Crystal; Symmetry; Case; Theory; He interstitial migration energy Em (machine learning interatomic potential) [eV]; MLFF-predicted migration energy Em for 3D diffusion of He_i [eV]
monoclinic EuNbO4 (europium orthoniobate); C2/c; ion: He, by: interstitial; the learned potential PET-OMat (on structures that it relaxed and DFT didn't); 1.41; 2.17